Calculated properties

1. Ga2Sb (No. 194), -1.2% uniaxial strain along [0001]: HSE lowest ω_opt(Γ) (< 0 if imaginary) -34.14 1/cm
2. CaTiAu2Ge (No. 119): HSE lowest ω_opt(Γ) (< 0 if imaginary) 62.19 1/cm
3. YTi2N3 (I4/mmm): HSE lowest ω_opt(Γ) (< 0 if imaginary) 174.0 1/cm
4. In2Ga3As2Sb3 (No. 160), +1% biaxial strain in the (10-10) plane, other dimensions held: GGA-PBEsol lowest ω_opt(Γ) (< 0 if imaginary) 28.78 1/cm
5. Mg2Zn3Se4Te (No. 44), at 4 GPa: GGA-PBEsol lowest ω_opt(Γ) (< 0 if imaginary) 32.61 1/cm, ⟨ε_∞⟩ 6.472, mean long-wavelength refractive index 2.544
6. γ-H4NBr: rVV10 lowest ω_opt(Γ) (< 0 if imaginary) 74.26 1/cm
7. ordered Zr0.75Ti0.25S2 (No. 166): r2SCAN+D3(BJ) lowest ω_opt(Γ) (< 0 if imaginary) 53.46 1/cm
8. spinel CdAl2O4, +3% shear strain between [110] and [001]: r²SCAN lowest ω_opt(Γ) (< 0 if imaginary) 140.6 1/cm, ⟨ε_∞⟩ 3.447, mean long-wavelength refractive index 1.857